Relaxed structures from a DFT study of SiF4 adsorbed on GaN(0001), with OH on three in four of the top Ga atoms and H2O on the rest

They can include metastable forms and reference structures, such as a clean host or a free molecule. Learned potentials proposed many of the starting structures, and made any amorphous part.

A slab (F4Ga48H24N48O12Si), relaxed in r2SCAN+rVV10 with the first 57 atoms held:
137
Lattice="11.0056 0 0 -5.5028 9.5311 0 0 0 29" pbc="T T F"
H 1.828 0.011 5
H -0.904 1.588 5.001
H 1.827 3.166 5.001
H 7.331 3.188 5
H 4.599 4.765 5.001
H 7.33 6.343 5
H 1.828 6.365 5.001
H -0.904 7.942 5.001
H 1.827 9.52 5.001
N 7.339 0.003 6.021
N 4.586 1.588 5.954
N 10.085 1.588 6.021
N 1.836 3.18 6.021
N 7.339 3.174 6.02
N -0.917 4.766 5.954
N 4.582 4.765 6.021
N -3.667 6.357 6.02
N 1.836 6.351 6.021
N -0.921 7.942 6.021
N 4.586 7.942 5.954
N -3.667 9.528 6.02
Ga 3.708 0.068 6.604
Ga 0.917 1.588 6.64
Ga 6.341 1.589 6.604
Ga 3.708 3.109 6.604
Ga -1.795 3.245 6.604
Ga 0.839 4.766 6.604
Ga 6.42 4.765 6.64
Ga -1.795 6.286 6.604
Ga 3.708 6.422 6.604
Ga 0.917 7.942 6.64
Ga 6.342 7.943 6.604
Ga 3.708 9.463 6.603
N 3.668 0 8.56
N 9.171 0 8.56
N 0.917 1.589 8.56
N 6.42 1.589 8.56
N -1.834 3.177 8.56
N 3.668 3.177 8.56
N 0.917 4.766 8.56
N 6.42 4.766 8.56
N -1.834 6.354 8.56
N 3.668 6.354 8.56
N -4.586 7.943 8.56
N 0.917 7.943 8.56
Ga 1.834 0 9.198
Ga 7.337 0 9.198
Ga -0.917 1.589 9.198
Ga 4.586 1.589 9.198
Ga 1.834 3.177 9.198
Ga 7.337 3.177 9.198
Ga -0.917 4.766 9.198
Ga 4.586 4.766 9.198
Ga -3.668 6.354 9.198
Ga 1.834 6.354 9.198
Ga -0.917 7.943 9.198
Ga 4.586 7.943 9.198
N 4.589 1.595 11.136
N 10.085 1.585 11.144
N 1.832 3.171 11.136
N 7.343 3.177 11.134
N -0.915 4.764 11.142
N 4.58 4.778 11.136
N 7.338 6.346 11.131
N -0.918 7.942 11.141
N 4.582 7.951 11.15
N -3.663 9.529 11.137
N 1.833 6.359 11.15
N 1.833 9.528 11.156
Ga 3.68 0.008 11.785
Ga 9.17 0.004 11.821
Ga 0.913 1.581 11.773
Ga 6.419 1.599 11.793
Ga -1.832 3.177 11.799
Ga 3.674 3.184 11.778
Ga 0.916 4.761 11.779
Ga 6.415 4.756 11.777
Ga -1.834 6.35 11.785
Ga 3.671 6.365 11.805
Ga 0.907 7.943 11.804
Ga 6.422 7.934 11.767
N 3.687 0.019 13.728
N 0.922 1.569 13.71
N 6.416 1.607 13.732
N -1.826 3.173 13.742
N 3.67 3.192 13.71
N 0.922 4.747 13.731
N 6.407 4.752 13.695
N -1.84 6.34 13.728
N -4.566 7.926 13.705
N 9.172 0.008 13.791
N 3.665 6.382 13.765
N 0.889 7.931 13.757
Ga 1.851 3.16 14.291
Ga 1.829 6.346 14.326
Ga 7.329 6.325 14.302
Ga -3.652 9.522 14.287
Ga 7.313 0.004 14.375
Ga -0.903 1.598 14.415
Ga 4.596 1.614 14.393
Ga 7.335 3.179 14.385
Ga -0.922 4.756 14.382
Ga 4.582 4.77 14.399
Ga -0.949 7.944 14.401
Ga 4.617 7.953 14.409
O 7.016 0.147 16.129
O -0.481 1.872 16.182
O 4.295 1.909 16.185
O 1.874 2.901 16.202
O 7.507 3.551 16.179
O 4.578 4.947 16.201
O -0.729 5.072 16.199
O 7.179 6.048 16.223
O 1.601 6.157 16.207
O -1.393 8.034 16.189
O 5.106 8.012 16.181
O -3.62 9.297 16.201
H 1.037 2.378 16.43
H 2.721 2.418 16.447
H 7.299 5.015 16.361
H 0.716 5.729 16.445
H -2.776 8.741 16.389
H -4.465 8.798 16.434
H 6.239 6.211 16.471
H 4.628 4.08 16.626
H -1.343 7.167 16.615
H -1.006 4.31 16.723
H 4.861 1.417 16.794
H 7.207 2.896 16.839
H 1.933 6.859 16.836
H 4.37 8.017 16.817
H 9.975 1.468 16.87
F 2.696 8.036 17.486
Si 7.431 0.097 17.686
F 6.774 1.621 17.996
F 8.911 0.637 18.089
F 0.967 8.951 18.762

A slab (F4Ga48H24N48O12Si), relaxed in r2SCAN+rVV10 with the first 57 atoms held:
137
Lattice="11.0056 0 0 -5.5028 9.5311 0 0 0 29" pbc="T T F"
H 1.828 0.011 5
H -0.904 1.588 5.001
H 1.827 3.166 5.001
H 7.331 3.188 5
H 4.599 4.765 5.001
H 7.33 6.343 5
H 1.828 6.365 5.001
H -0.904 7.942 5.001
H 1.827 9.52 5.001
N 7.339 0.003 6.021
N 4.586 1.588 5.954
N 10.085 1.588 6.021
N 1.836 3.18 6.021
N 7.339 3.174 6.02
N -0.917 4.766 5.954
N 4.582 4.765 6.021
N -3.667 6.357 6.02
N 1.836 6.351 6.021
N -0.921 7.942 6.021
N 4.586 7.942 5.954
N -3.667 9.528 6.02
Ga 3.708 0.068 6.604
Ga 0.917 1.588 6.64
Ga 6.341 1.589 6.604
Ga 3.708 3.109 6.604
Ga -1.795 3.245 6.604
Ga 0.839 4.766 6.604
Ga 6.42 4.765 6.64
Ga -1.795 6.286 6.604
Ga 3.708 6.422 6.604
Ga 0.917 7.942 6.64
Ga 6.342 7.943 6.604
Ga 3.708 9.463 6.603
N 3.668 0 8.56
N 9.171 0 8.56
N 0.917 1.589 8.56
N 6.42 1.589 8.56
N -1.834 3.177 8.56
N 3.668 3.177 8.56
N 0.917 4.766 8.56
N 6.42 4.766 8.56
N -1.834 6.354 8.56
N 3.668 6.354 8.56
N -4.586 7.943 8.56
N 0.917 7.943 8.56
Ga 1.834 0 9.198
Ga 7.337 0 9.198
Ga -0.917 1.589 9.198
Ga 4.586 1.589 9.198
Ga 1.834 3.177 9.198
Ga 7.337 3.177 9.198
Ga -0.917 4.766 9.198
Ga 4.586 4.766 9.198
Ga -3.668 6.354 9.198
Ga 1.834 6.354 9.198
Ga -0.917 7.943 9.198
Ga 4.586 7.943 9.198
N -0.914 1.59 11.144
N 4.582 1.591 11.148
N 1.832 3.171 11.145
N 7.342 3.171 11.133
N -0.914 4.769 11.142
N 4.585 4.769 11.137
N 1.834 6.347 11.137
N 7.333 6.345 11.129
N -0.918 7.943 11.143
N 4.582 7.962 11.143
N -3.66 9.526 11.139
N 1.827 9.53 11.153
Ga 3.672 0.002 11.801
Ga 9.164 0.017 11.804
Ga 0.92 1.575 11.789
Ga 6.413 1.598 11.801
Ga -1.831 3.183 11.795
Ga 3.669 3.18 11.788
Ga 0.915 4.761 11.794
Ga 6.425 4.754 11.777
Ga -1.843 6.351 11.784
Ga 3.672 6.368 11.768
Ga -4.582 7.935 11.775
Ga 0.917 7.928 11.786
N 0.936 1.561 13.722
N 6.407 1.603 13.745
N -1.827 3.188 13.73
N 3.672 3.198 13.744
N 6.421 4.739 13.7
N 0.918 4.752 13.75
N -1.854 6.353 13.723
N 3.684 6.385 13.707
N 0.917 7.9 13.726
N 6.421 7.928 13.705
N 9.155 0.032 13.778
N -1.82 9.528 13.764
Ga 1.835 3.161 14.319
Ga 4.605 4.786 14.296
Ga -0.912 7.927 14.32
Ga 4.597 7.97 14.315
Ga -0.897 1.622 14.404
Ga 4.59 1.599 14.423
Ga 7.347 3.17 14.406
Ga -0.927 4.767 14.385
Ga 1.858 6.334 14.384
Ga 7.315 6.335 14.373
Ga -3.662 9.506 14.384
Ga 1.799 9.524 14.358
O 1.3 9.446 16.075
O 4.214 1.831 16.201
O -0.502 1.89 16.169
O 1.903 2.916 16.225
O 7.586 3.421 16.197
O -0.821 5.141 16.197
O 4.633 5.098 16.195
O 2.295 6.23 16.163
O 7.026 6.208 16.19
O -1.161 7.668 16.214
O 4.858 8.17 16.208
O -3.875 9.287 16.214
H 5.792 8.625 16.348
H 2.767 2.401 16.424
H 3.781 5.595 16.417
H 5.461 5.649 16.388
H -1.083 6.667 16.423
H 1.079 2.401 16.474
H 7.385 5.343 16.468
H -3.247 8.642 16.569
H -1.266 4.467 16.727
H 4.184 8.677 16.732
H 4.571 1.19 16.835
H 9.834 1.612 16.809
H 7.09 2.871 16.817
H 1.59 5.971 16.767
H -0.707 8.252 16.889
F 8.746 0.193 17.518
Si 1.534 9.529 17.668
F -0.19 9.325 17.898
F 6.933 1.451 18.345
F 1.77 8.226 18.559

A slab (F4Ga48H24N48O12Si), relaxed in r2SCAN+rVV10 with the first 57 atoms held:
137
Lattice="11.0056 0 0 -5.5028 9.5311 0 0 0 29" pbc="T T F"
H 1.828 0.011 5
H -0.904 1.588 5.001
H 1.827 3.166 5.001
H 7.331 3.188 5
H 4.599 4.765 5.001
H 7.33 6.343 5
H 1.828 6.365 5.001
H -0.904 7.942 5.001
H 1.827 9.52 5.001
N 7.339 0.003 6.021
N 4.586 1.588 5.954
N 10.085 1.588 6.021
N 1.836 3.18 6.021
N 7.339 3.174 6.02
N -0.917 4.766 5.954
N 4.582 4.765 6.021
N -3.667 6.357 6.02
N 1.836 6.351 6.021
N -0.921 7.942 6.021
N 4.586 7.942 5.954
N -3.667 9.528 6.02
Ga 3.708 0.068 6.604
Ga 0.917 1.588 6.64
Ga 6.341 1.589 6.604
Ga 3.708 3.109 6.604
Ga -1.795 3.245 6.604
Ga 0.839 4.766 6.604
Ga 6.42 4.765 6.64
Ga -1.795 6.286 6.604
Ga 3.708 6.422 6.604
Ga 0.917 7.942 6.64
Ga 6.342 7.943 6.604
Ga 3.708 9.463 6.603
N 3.668 0 8.56
N 9.171 0 8.56
N 0.917 1.589 8.56
N 6.42 1.589 8.56
N -1.834 3.177 8.56
N 3.668 3.177 8.56
N 0.917 4.766 8.56
N 6.42 4.766 8.56
N -1.834 6.354 8.56
N 3.668 6.354 8.56
N -4.586 7.943 8.56
N 0.917 7.943 8.56
Ga 1.834 0 9.198
Ga 7.337 0 9.198
Ga -0.917 1.589 9.198
Ga 4.586 1.589 9.198
Ga 1.834 3.177 9.198
Ga 7.337 3.177 9.198
Ga -0.917 4.766 9.198
Ga 4.586 4.766 9.198
Ga -3.668 6.354 9.198
Ga 1.834 6.354 9.198
Ga -0.917 7.943 9.198
Ga 4.586 7.943 9.198
N 4.589 1.595 11.137
N 10.085 1.585 11.144
N 1.832 3.171 11.137
N 7.343 3.176 11.134
N -0.915 4.764 11.142
N 4.58 4.778 11.136
N 7.338 6.345 11.131
N 1.833 6.358 11.15
N -0.919 7.942 11.141
N 4.582 7.951 11.15
N -3.663 9.528 11.137
N 1.832 9.528 11.156
Ga 3.68 0.008 11.786
Ga 9.17 0.004 11.82
Ga 0.913 1.58 11.773
Ga 6.419 1.598 11.794
Ga -1.832 3.177 11.799
Ga 3.674 3.184 11.778
Ga 0.916 4.761 11.779
Ga 6.414 4.756 11.776
Ga -1.835 6.35 11.785
Ga 3.67 6.365 11.805
Ga 0.905 7.942 11.802
Ga 6.422 7.933 11.767
N 3.687 0.019 13.73
N 0.922 1.569 13.71
N 6.416 1.606 13.734
N -1.825 3.174 13.741
N 3.67 3.192 13.711
N 0.922 4.747 13.731
N 6.407 4.752 13.695
N -1.841 6.34 13.728
N -4.567 7.926 13.706
N 9.171 0.009 13.789
N 3.665 6.382 13.765
N 0.887 7.928 13.753
Ga 1.851 3.16 14.291
Ga 1.829 6.346 14.325
Ga 7.329 6.325 14.304
Ga -3.652 9.522 14.289
Ga 7.312 0.001 14.371
Ga -0.904 1.598 14.415
Ga 4.596 1.614 14.396
Ga 7.336 3.179 14.382
Ga -0.922 4.756 14.382
Ga 4.581 4.77 14.399
Ga -0.95 7.944 14.402
Ga 4.616 7.954 14.408
O 7.002 0.105 16.125
O -0.481 1.871 16.182
O 4.297 1.916 16.186
O 1.875 2.9 16.203
O 7.514 3.543 16.178
O 4.584 4.946 16.202
O -0.727 5.072 16.198
O 7.176 6.04 16.225
O 1.605 6.16 16.208
O -1.401 8.028 16.188
O 5.098 8.019 16.18
O -3.621 9.295 16.202
H 1.038 2.377 16.431
H 2.723 2.419 16.448
H 7.307 5.008 16.36
H 0.721 5.732 16.447
H -2.778 8.736 16.39
H -4.467 8.799 16.435
H 6.232 6.185 16.47
H 4.622 4.077 16.624
H -1.349 7.16 16.613
H -1.005 4.309 16.723
H 4.873 1.44 16.8
H 7.198 2.893 16.836
H 1.938 6.86 16.84
H 4.363 8.021 16.818
H 9.968 1.473 16.869
F 2.695 8.031 17.511
Si 7.412 0.085 17.684
F 6.732 1.607 17.968
F 8.881 0.651 18.085
F 0.951 8.946 18.766

A slab (F4Ga48H24N48O12Si), relaxed in r2SCAN+rVV10 with the first 57 atoms held:
137
Lattice="11.0056 0 0 -5.5028 9.5311 0 0 0 29" pbc="T T F"
H 1.828 0.011 5
H -0.904 1.588 5.001
H 1.827 3.166 5.001
H 7.331 3.188 5
H 4.599 4.765 5.001
H 7.33 6.343 5
H 1.828 6.365 5.001
H -0.904 7.942 5.001
H 1.827 9.52 5.001
N 7.339 0.003 6.021
N 4.586 1.588 5.954
N 10.085 1.588 6.021
N 1.836 3.18 6.021
N 7.339 3.174 6.02
N -0.917 4.766 5.954
N 4.582 4.765 6.021
N -3.667 6.357 6.02
N 1.836 6.351 6.021
N -0.921 7.942 6.021
N 4.586 7.942 5.954
N -3.667 9.528 6.02
Ga 3.708 0.068 6.604
Ga 0.917 1.588 6.64
Ga 6.341 1.589 6.604
Ga 3.708 3.109 6.604
Ga -1.795 3.245 6.604
Ga 0.839 4.766 6.604
Ga 6.42 4.765 6.64
Ga -1.795 6.286 6.604
Ga 3.708 6.422 6.604
Ga 0.917 7.942 6.64
Ga 6.342 7.943 6.604
Ga 3.708 9.463 6.603
N 3.668 0 8.56
N 9.171 0 8.56
N 0.917 1.589 8.56
N 6.42 1.589 8.56
N -1.834 3.177 8.56
N 3.668 3.177 8.56
N 0.917 4.766 8.56
N 6.42 4.766 8.56
N -1.834 6.354 8.56
N 3.668 6.354 8.56
N -4.586 7.943 8.56
N 0.917 7.943 8.56
Ga 1.834 0 9.198
Ga 7.337 0 9.198
Ga -0.917 1.589 9.198
Ga 4.586 1.589 9.198
Ga 1.834 3.177 9.198
Ga 7.337 3.177 9.198
Ga -0.917 4.766 9.198
Ga 4.586 4.766 9.198
Ga -3.668 6.354 9.198
Ga 1.834 6.354 9.198
Ga -0.917 7.943 9.198
Ga 4.586 7.943 9.198
N -0.914 1.602 11.133
N 1.836 3.172 11.142
N 7.336 3.164 11.146
N -0.917 4.774 11.142
N 4.585 4.769 11.142
N 7.339 6.34 11.134
N 1.829 6.355 11.141
N -0.913 7.941 11.144
N 4.586 7.954 11.137
N -3.668 9.524 11.131
N 1.825 9.527 11.149
N 4.589 1.591 11.152
Ga 9.169 0.021 11.774
Ga 0.918 1.575 11.778
Ga 6.417 1.58 11.821
Ga -1.831 3.191 11.794
Ga 3.67 3.177 11.785
Ga 0.912 4.763 11.787
Ga 6.425 4.754 11.782
Ga -1.837 6.357 11.805
Ga 3.664 6.368 11.766
Ga -4.578 7.929 11.771
Ga 0.914 7.937 11.814
Ga -1.836 9.528 11.789
N 9.181 0.04 13.709
N 0.929 1.565 13.708
N -1.831 3.203 13.732
N 3.67 3.196 13.749
N 6.415 4.737 13.716
N 0.92 4.751 13.733
N -1.852 6.36 13.748
N 3.674 6.388 13.713
N 6.425 7.915 13.706
N -1.843 9.528 13.721
N 6.411 1.565 13.794
N 0.919 7.92 13.764
Ga 1.824 3.16 14.304
Ga 4.594 4.79 14.287
Ga 4.598 7.981 14.27
Ga -0.9 1.623 14.369
Ga 4.559 1.577 14.395
Ga 7.349 3.16 14.384
Ga -0.915 4.782 14.409
Ga 1.844 6.335 14.384
Ga 7.321 6.337 14.392
Ga -0.932 7.946 14.397
Ga -3.667 9.508 14.368
Ga 1.857 9.503 14.405
O 4.232 1.66 16.21
O -0.618 1.8 16.174
O 1.887 2.867 16.222
O 7.571 3.328 16.207
O 4.498 5.038 16.208
O -0.64 5.084 16.198
O 2.164 6.089 16.189
O 7.04 6.128 16.213
O -0.983 8.207 16.21
O 4.681 8.227 16.192
O -3.969 9.373 16.184
O 2.244 9.373 16.201
H 2.712 2.307 16.411
H 7.301 5.201 16.395
H 3.592 5.492 16.396
H 3.861 8.745 16.439
H 5.542 8.743 16.381
H 1.052 2.378 16.465
H 5.261 5.607 16.481
H 4.31 0.77 16.59
H 9.598 2.159 16.603
H 1.409 5.635 16.596
H -3.294 8.821 16.605
H 6.921 2.834 16.72
H -0.924 7.352 16.657
H 1.554 8.901 16.682
H -1.3 4.676 16.77
F -3.086 7.798 18.488
F -2.819 5.235 18.624
F 5.822 6.284 18.716
Si -3.672 6.471 19.064
F -3.568 6.563 20.622

A slab (F4Ga48H24N48O12Si), relaxed in r2SCAN+rVV10 with the first 57 atoms held:
137
Lattice="11.0056 0 0 -5.5028 9.5311 0 0 0 29" pbc="T T F"
H 1.828 0.011 5
H -0.904 1.588 5.001
H 1.827 3.166 5.001
H 7.331 3.188 5
H 4.599 4.765 5.001
H 7.33 6.343 5
H 1.828 6.365 5.001
H -0.904 7.942 5.001
H 1.827 9.52 5.001
N 7.339 0.003 6.021
N 4.586 1.588 5.954
N 10.085 1.588 6.021
N 1.836 3.18 6.021
N 7.339 3.174 6.02
N -0.917 4.766 5.954
N 4.582 4.765 6.021
N -3.667 6.357 6.02
N 1.836 6.351 6.021
N -0.921 7.942 6.021
N 4.586 7.942 5.954
N -3.667 9.528 6.02
Ga 3.708 0.068 6.604
Ga 0.917 1.588 6.64
Ga 6.341 1.589 6.604
Ga 3.708 3.109 6.604
Ga -1.795 3.245 6.604
Ga 0.839 4.766 6.604
Ga 6.42 4.765 6.64
Ga -1.795 6.286 6.604
Ga 3.708 6.422 6.604
Ga 0.917 7.942 6.64
Ga 6.342 7.943 6.604
Ga 3.708 9.463 6.603
N 3.668 0 8.56
N 9.171 0 8.56
N 0.917 1.589 8.56
N 6.42 1.589 8.56
N -1.834 3.177 8.56
N 3.668 3.177 8.56
N 0.917 4.766 8.56
N 6.42 4.766 8.56
N -1.834 6.354 8.56
N 3.668 6.354 8.56
N -4.586 7.943 8.56
N 0.917 7.943 8.56
Ga 1.834 0 9.198
Ga 7.337 0 9.198
Ga -0.917 1.589 9.198
Ga 4.586 1.589 9.198
Ga 1.834 3.177 9.198
Ga 7.337 3.177 9.198
Ga -0.917 4.766 9.198
Ga 4.586 4.766 9.198
Ga -3.668 6.354 9.198
Ga 1.834 6.354 9.198
Ga -0.917 7.943 9.198
Ga 4.586 7.943 9.198
N -0.916 1.595 11.139
N 4.576 1.596 11.138
N 1.836 3.173 11.146
N 7.336 3.17 11.132
N -0.917 4.764 11.145
N 4.586 4.777 11.146
N -3.656 6.348 11.128
N -0.91 7.945 11.138
N -3.674 9.53 11.127
N 1.833 9.527 11.146
N 1.833 6.353 11.155
N 4.578 7.941 11.151
Ga 3.663 0 11.779
Ga 9.175 0.012 11.786
Ga 0.915 1.579 11.785
Ga 6.407 1.588 11.781
Ga 3.674 3.186 11.79
Ga 9.166 3.18 11.8
Ga 0.912 4.759 11.796
Ga 6.432 4.763 11.772
Ga -1.824 6.358 11.796
Ga 3.663 6.356 11.81
Ga -4.578 7.933 11.764
Ga 0.913 7.942 11.807
N 3.652 0.005 13.703
N 9.181 0.017 13.742
N 0.917 1.571 13.72
N 6.388 1.578 13.717
N 9.154 3.176 13.742
N 0.914 4.744 13.746
N 6.441 4.761 13.69
N -1.812 6.366 13.737
N 6.429 7.921 13.688
N 3.679 3.21 13.753
N 3.664 6.361 13.803
N 0.919 7.939 13.758
Ga 7.331 0.011 14.322
Ga 1.835 3.158 14.311
Ga 4.632 4.777 14.345
Ga 4.612 7.963 14.306
Ga -0.912 1.608 14.402
Ga 4.563 1.579 14.376
Ga 7.317 3.163 14.372
Ga -0.937 4.764 14.401
Ga 1.806 6.338 14.405
Ga -3.644 6.351 14.355
Ga -0.928 7.969 14.4
Ga -3.667 9.512 14.359
F 7.462 0.231 16.108
O 4.211 1.701 16.184
O -0.615 1.905 16.193
O 1.931 2.859 16.219
O 7.041 3.164 16.191
O 5.041 4.795 16.244
O -0.891 4.932 16.224
O 1.685 6.29 16.24
O 7.184 6.255 16.186
O 4.96 8.086 16.161
O -1.14 8.322 16.182
O -3.877 9.33 16.196
H 2.799 2.32 16.381
H 5.605 3.968 16.402
H 5.795 5.484 16.362
H 5.87 8.579 16.364
H 1.136 2.329 16.484
H 7.066 2.261 16.537
H 0.931 5.737 16.517
H -3.127 8.804 16.526
H 4.335 0.823 16.585
H -0.936 4.047 16.616
H -3.075 5.768 16.568
H 9.792 1.467 16.809
H -0.642 7.752 16.776
H 4.283 8 16.889
H 2.422 7.082 17.238
O 3.014 7.678 17.84
F 8.649 0.675 18.473
F 0.84 9.034 18.528
Si 2.386 8.845 18.732
F 2.596 8.548 20.259

A slab (Ga48H24N48O12), relaxed in r2SCAN+rVV10 with the first 57 atoms held:
132
Lattice="11.0056 0 0 -5.5028 9.5311 0 0 0 29" pbc="T T F"
H 1.828 0.011 5
H -0.904 1.588 5.001
H 1.827 3.166 5.001
H 7.331 3.188 5
H 4.599 4.765 5.001
H 7.33 6.343 5
H 1.828 6.365 5.001
H -0.904 7.942 5.001
H 1.827 9.52 5.001
N 7.339 0.003 6.021
N 4.586 1.588 5.954
N 10.085 1.588 6.021
N 1.836 3.18 6.021
N 7.339 3.174 6.02
N -0.917 4.766 5.954
N 4.582 4.765 6.021
N -3.667 6.357 6.02
N 1.836 6.351 6.021
N -0.921 7.942 6.021
N 4.586 7.942 5.954
N -3.667 9.528 6.02
Ga 3.708 0.068 6.604
Ga 0.917 1.588 6.64
Ga 6.341 1.589 6.604
Ga 3.708 3.109 6.604
Ga -1.795 3.245 6.604
Ga 0.839 4.766 6.604
Ga 6.42 4.765 6.64
Ga -1.795 6.286 6.604
Ga 3.708 6.422 6.604
Ga 0.917 7.942 6.64
Ga 6.342 7.943 6.604
Ga 3.708 9.463 6.603
N 3.668 0 8.56
N 9.171 0 8.56
N 0.917 1.589 8.56
N 6.42 1.589 8.56
N -1.834 3.177 8.56
N 3.668 3.177 8.56
N 0.917 4.766 8.56
N 6.42 4.766 8.56
N -1.834 6.354 8.56
N 3.668 6.354 8.56
N -4.586 7.943 8.56
N 0.917 7.943 8.56
Ga 1.834 0 9.198
Ga 7.337 0 9.198
Ga -0.917 1.589 9.198
Ga 4.586 1.589 9.198
Ga 1.834 3.177 9.198
Ga 7.337 3.177 9.198
Ga -0.917 4.766 9.198
Ga 4.586 4.766 9.198
Ga -3.668 6.354 9.198
Ga 1.834 6.354 9.198
Ga -0.917 7.943 9.198
Ga 4.586 7.943 9.198
N 1.833 0 11.133
N 4.584 1.598 11.139
N 10.087 1.586 11.141
N 7.337 3.169 11.133
N -0.912 4.762 11.147
N 4.585 4.774 11.138
N 7.341 6.344 11.131
N -0.908 7.947 11.135
N 4.578 7.945 11.143
N 1.837 9.527 11.146
N 1.831 3.183 11.152
N 1.83 6.355 11.155
Ga 3.675 0.005 11.77
Ga 9.171 0.001 11.811
Ga 0.912 1.586 11.772
Ga 6.417 1.584 11.796
Ga 3.675 3.189 11.787
Ga 9.166 3.174 11.794
Ga 0.912 4.773 11.816
Ga 6.42 4.751 11.775
Ga -1.824 6.358 11.772
Ga 3.667 6.359 11.807
Ga 0.919 7.947 11.812
Ga 6.415 7.933 11.754
N 3.668 0.013 13.706
N 0.923 1.574 13.717
N 6.4 1.58 13.73
N 3.673 3.206 13.738
N 9.164 3.167 13.73
N 6.427 4.75 13.701
N -1.823 6.366 13.71
N 6.426 7.925 13.691
N 9.178 0.002 13.766
N 0.906 4.766 13.799
N 3.67 6.365 13.754
N 0.906 7.949 13.753
Ga 1.842 3.168 14.299
Ga 7.344 6.336 14.261
Ga -3.661 9.512 14.268
Ga 7.324 0.008 14.415
Ga -0.919 1.594 14.387
Ga 4.579 1.602 14.372
Ga 7.322 3.159 14.398
Ga -0.954 4.764 14.382
Ga 4.605 4.789 14.388
Ga 1.836 6.382 14.428
Ga 4.593 7.943 14.393
Ga -0.923 7.962 14.37
O 7.296 0.234 16.222
O 4.187 1.75 16.178
O -0.571 1.842 16.188
O 1.879 2.88 16.222
O 7.191 3.189 16.214
O -1.315 4.924 16.198
O 4.742 4.999 16.214
O 7.443 6.082 16.186
O 1.795 6.683 16.224
O 4.98 8.068 16.199
O -1.276 8.163 16.176
O -3.683 9.208 16.193
H -2.672 5.544 16.331
H 2.73 2.342 16.403
H 6.678 5.519 16.444
H -4.522 8.665 16.384
H -2.845 8.69 16.404
H 7.155 2.278 16.543
H 1.055 2.364 16.455
H -1.359 4.042 16.595
H 4.985 4.151 16.614
H 4.492 0.974 16.667
H 2.273 6.016 16.73
H 4.747 7.251 16.66
H -0.854 7.482 16.715
H 1.87 8.903 16.655
H 9.915 1.258 16.752
